Calculated properties

According to r²SCAN, Cu2Au5Al (space group Pbam, orthorhombic) has a ⟨ε2^inter⟩ (800–2500 nm) of 35.

According to r2SCAN+rVV10, Y2SnBi (space group Cmcm, orthorhombic) has a ⟨ε2^inter⟩ (800–2500 nm) of 16.